First-principles data

1. AgBO₂ [I-42d, tetragonal]: WC V/N 9.2 Å³/atom
2. BaMgNF [P4/nmm]: r2SCAN (remark: without LO-TO splitting) highest Γ-point phonon frequency 495 cm⁻¹
3. NaAuZn₂Sn [I4mm, tetragonal]: r2SCAN V/N 20.6 Å³/atom
4. Bi4O7 [P-1]: r2SCAN (remark: without LO-TO splitting) highest Γ-point phonon frequency 650 cm⁻¹
5. delta′-NbN, uniaxially strained by +0.8% along [0001]: SevenNet-l3i5 (machine-learned potential) lowest zone-center optical phonon frequency (negative if imaginary) 157.3 cm⁻¹
6. ScMnNiPt [F-43m, cubic], at the lattice parameters of ScMnRhPt: WC theoretical E_gap 0.00 eV
7. In₅Ga₂N₇ [I-4m2, tetragonal]: HSE06 electron effective mass m* 0.09 mₑ
8. Sc₂RuPd [P4/mmm, tetragonal]: PBEsol compression modulus 141 GPa
9. ZrCo₂P₂ [I4/mmm, tetragonal]: r2SCAN E_f -0.93 eV atom⁻¹
10. SnGe [P-3m1], -0.8% biaxial strain in the (0001) plane: SevenNet-0 (machine-learned potential) strain energy 0.558 meV/atom, half-trace of the in-plane stress tensor (compression negative) -0.351 GPa
11. Ba₂ZrSnO₆ [P4/mmm, tetragonal]: HSE06 E_f -2.84 eV atom⁻¹
12. Al₂S₂Se [I4₁md, tetragonal]: r2SCAN harmonic mean of the directional hole effective masses 1.922 mₑ, maximum zone-centre vibrational frequency of the computational cell 505.8 cm⁻¹
13. ordered Sn₀.₈₇₅Ge₀.₁₂₅ [I-42m, tetragonal]: r2SCAN V/N 26.5 Å³/atom
14. Ca₂Pd₄SiGeAs₂ [Amm2, orthorhombic]: PBEsol V/N 18.0 Å³/atom
15. Li₂ZnGeTe₄ [I-42m, tetragonal]: r2SCAN+SOC theoretical Eg (direct) 0.621 eV
16. ordered Mg₀.₇₅Zn₀.₂₅Se [R-3m, rhombohedral]: PBEsol (remark: doubtful) ε∞ (isotropic average) 7.817, directionally averaged long-wavelength refractive index 2.796
17. MgTiCuZn [F-43m]: PET-MAD-S 1.6 (machine-learned potential) Voigt–Reuss–Hill shear modulus 48.57 GPa, polycrystalline Young's modulus (Hill) 125.3 GPa, c11 137.3 GPa, c12 80.86 GPa, c44 69.82 GPa, νH 0.290
18. rocksalt YSe: r2SCAN mean density of states in a window of roughly ±0.4 eV centred on EF 0.487 states/eV per atom, maximum zone-centre vibrational frequency of the computational cell 206.4 cm⁻¹
19. V₃Al [Pm-3n, cubic]: RPA@PBEsol (remark: doubtful: it includes the strain energy of another functional's geometry) E_f -0.14 eV atom⁻¹
20. NiPt3Al8 [Pm-3m]: HSE06 V/N 16.6 Å³/atom
21. Al₅Bi₃Se₃ [Pmm2, orthorhombic]: LDA V/N 28.6 Å³/atom
22. Ta4CN [C2/m]: HSE06 (remark: doubtful: it includes the strain energy of another functional's geometry) E_f -0.87 eV atom⁻¹
23. CdGaBiSe [R3m, rhombohedral]: PET-OMat-S (machine-learned potential) (remark: without LO-TO splitting) highest Γ-point phonon frequency 204 cm⁻¹
24. Ba₂Nb₂O₇ [C2/m, monoclinic], uniaxially strained by -1.5% along [010]: evGW0@r2SCAN theoretical E_gap 5.95 eV
25. In₃Al₄As₇ [R3m, rhombohedral]: PET-OMat-S (machine-learned potential) compression modulus 58 GPa
26. Ta₅Mo [P4/mmm, tetragonal]: r2SCAN (remark: without LO-TO splitting) highest Γ-point phonon frequency 209 cm⁻¹
27. LuCuO₂ [R-3m, rhombohedral], +2% isotropic strain within the (10-10) plane: r2SCAN strain energy 10.18 meV/atom, half-trace of the in-plane stress tensor (compression negative) 5.508 GPa
28. CoPd7 [I4/mmm]: r2SCAN lowest zone-center optical phonon frequency (negative if imaginary) 98.14 cm⁻¹
29. ZnPd2Cu [Fm-3m], -1.6% biaxial strain in the (110) plane: PBEsol (remark: without LO-TO splitting) highest Γ-point phonon frequency 244 cm⁻¹
30. IrAgCu₃ [Cm, monoclinic], +1.2% isotropic strain within the (001) plane: r2SCAN maximum first-shell Ag–neighbour separation r_max 2.740 angstrom, ε⊥ (normal to the (001) plane) -0.930 %
31. Co₂WSi₆ [C222, orthorhombic]: r2SCAN lowest zone-center optical phonon frequency (negative if imaginary) -42.07 cm⁻¹
32. Ba₂NF [R-3m, rhombohedral], at 6 GPa: r2SCAN (remark: doubtful) ε∞ (isotropic average) 5.062, directionally averaged long-wavelength refractive index 2.250